When AuIr$_{2}$Zn$_{3}$ (Cmmm) is calculated with LDA, the average volume per atom is 13.6 Å^3/atom.